formula	space group	theory	mean separation ⟨d⟩ between tellurium and its 2 closest neighbors [Å]
monoclinic Bi2Sb2S3Te3	Cm	PBE+D3(BJ)	2.940
triclinic ordered Ga2Te2.5S0.5	P1	PBE	2.650